Simulation summary

With GGA-PBEsol, we obtain for the band of the bend of CH bonded to two C and Hf (the 4th highest in wavenumber of 4 such; 4 modes per cell) at the reacting site after the step O-H* + Hf(MeCp)2Me(OMe) → O-Hf(MeCp)2Me* + MeOH on (101) surface of α-cristobalite SiO2 with 4.9 Q³ silanols/nm² (cell area 1.6 nm²) (remark: not checked against measurements; the product may have lower forms) an IR band intensity per simulation cell (electric field along the surface normal) of 31 km/mol.